Calculated properties

Li2H6S3O (Cm) was studied in HSE06+D3, where its volume equals 13.9 Å³/atom.